Computed values

Crystal; Symmetry; System; Theory; Remark; Result; experiment
NiAg3In8; C2; +1% uniaxial strain along [001], other dimensions held; PBEsol; -; "E_strained − E_unstrained 0.547 meV per atom; uniaxial stress (+ tensile, − compressive) 0.979 GPa"; -
CMnNb; Pnc2; under uniaxial strain of +1.2% in the [001] direction; PBEsol; -; "unit-cell parameter a 5.083 Å; unit-cell edge length b 4.602 Å; cell length c 5.990 Å; volumetric mass density 7.577 g/cm³; average nearest-neighbor distance ⟨dNN⟩ 2.046 Å; min. C–1NN distance 2.036 Å"; -
OII-O2Ti; -; -; PBEsol; -; static dielectric constant ε0 35.9; O2Ti (rutile, P42/mnm): static permittivity = 100 (298 K)
ordered GeZr0.5Hf0.5O3; P4/mmm; -; r²SCAN; doubtful; hole effective mass (harmonic mean over directions) 1.627 m_e; -